DFT results

CdPbGe2P4 (space group I-4) | r²SCAN (remark: doubtful: the cell and its end members may not have kept one structure) | CdGeP2–PbGeP2 mixing energy (I-42d endmembers as reference) 72.12 meV per atom